Computed values

formula, space group, system, functional, strain energy per atom [meV atom⁻¹], longitudinal stress in uniaxial tension (+) or compression (−) [GPa]
10H-ZnS, P63mc, under uniaxial strain of -1% in the [11-20] direction, PET-MAD-S 1.6+D3(BJ) (machine-learned potential), 0.634, -1.017